Compound	System	Functional	Remark	Ground-state intrinsic atomic orbital charge q_IAO of O [e]
SiO2 on Si(111)	O atom (bonded to 1 H at 0.96 Å and 1 Si at 1.61 Å with an angle of 115°; 3.1 Å from the defect's centre; 4.5 Å into the amorphous SiO2 from the interface) at a Si dangling bond (backed by two O and one Si) with added F (charge 0; 1.6 Å into the amorphous SiO2 from the interface) in a stack	HSE	one small model of the interface	-0.85
Al2O3 on SiO2 (both amorphous)	O atom (bonded to 3 Al at 1.78 to 1.94 Å; 3.5 Å from the defect's centre; 3.7 Å into the amorphous Al2O3 from the other interface) at an O vacancy (charge 0; 4.4 Å into the amorphous Al2O3 from the interface) in a stack	HSE	one small model of the interface; includes a wider rearrangement of the stack; atoms move off their sites	-0.89
amorphous SiO2 on amorphous InGaZnO4 (model 2)	O atom (bonded to 1 N at 1.24 Å and 1 Zn at 2.21 Å with an angle of 99°; bonded to the added N; 2.4 Å into the amorphous InGaZnO4 from the interface) at an O vacancy with added N (charge +5; 2.8 Å into the amorphous InGaZnO4 from the interface) in a stack	HSE	one small model of the interface; includes a wider rearrangement of the stack; an unsure alignment; atoms move off their sites; the defect has rebonded away from its first site	-0.40